With r²SCAN+D4, we obtain for NbCuBr6 [#148] a density of 5.01 g/cm³.
Calculations on Li2GeO3 [#36] with r²SCAN, for one domain at 0 K yield a size of the longitudinal piezoelectric coefficient d along c of 11.0 pC/N.
Calculations on AuNaI2 [#111] with r²SCAN+rVV10 yield a volume of 38 Å³/atom.
With DFT-r2SCAN, we obtain for MoNiN2 [#194] a volume of 9 Å³/atom.
Calculations on WCr11O18 [#143] with r²SCAN+U yield a largest atomic moment of 2.44 μB, a magnetisation of 0.00 T and a lead of parallel spins over the best other order of -64 meV per magnetic atom.
Calculations on CuCsSe [#63] with HSE06+D3 yield a calculated band gap of 2.7 eV.
With r²SCAN+U, we obtain for CoLiP3O9 [#19] a density of 3.26 g/cm³ and an energy above competing phases of -11 meV/atom.
With DFT-HSE06, we obtain for AlMgCsF6 [#74] a calculated least direct gap of 9.50 eV.